DFT results

BaLa₂O₆Sn (space group R3̄)
functional: DFT (r2SCAN)
CBM effective mass: 0.54 m_e

Hg₂MgTe₆Zn₃ (space group C2), (001) biaxial strain, ε = +1.6%
functional: DFT (r2SCAN)
CBM effective mass: 0.09 m_e

As₄S₃Se₂ (space group C2/c), -1.2% [100] uniaxial strain
functional: rev-vdW-DF2
CBM effective mass: 0.54 m_e

AgBaPS₄ (space group I4̄)
functional: BLYP
remark: doubtful
CBM effective mass: 3.54 m_e